compound  case  method  remark  Eb/n relative to isolated adatoms (positive = attractive) [eV]
a 3-atom Ta cluster on Si(100)-(2×1), with one H on each dimer atom  lowest form found, including any reaction with the surface  rev-vdW-DF2  the same calculation in r2SCAN+rVV10 missed its lab check; an atom lies within the surface; includes the cost of raising sunken adatoms to the surface; it reacts with the surface, and a lower structure may well be missing  1.33